Crystal	Symmetry	Method	Result
Ti3VAl2N2	P-6m2	TASK	density of states within about 0.4 eV of the Fermi level 0.458 states/eV per atom
monoclinic BiPt16Sb	C2/m	HSEsol	calculated band gap 0.00 eV
trigonal PtSnZrS6	P3m1	r2SCAN+D3(BJ)	hole mass (harmonic mean over directions) 1.386 m_e
rhombohedral TaSn2LaO6	R-3	LAK	hole mass (harmonic mean over directions) 0.716 m_e
monoclinic Hg2CdS3	Cc	r2SCAN	mean electron effective mass 0.04 m_e
monoclinic AlIn2P2As	Cm	PBEsol	lowest optical phonon at the zone centre (negative if imaginary) 59.49 cm⁻¹
RuNi2Pt2Pd	I4mm	PBEsol	density 15.00 g/cm³; mean distance to the nearest neighbour 2.591 Å; lattice constant a 3.762 Å; lattice constant c 22.37 Å
tetragonal SnMn2Se4	I-42m	HSE06	mean electron effective mass 0.52 m_e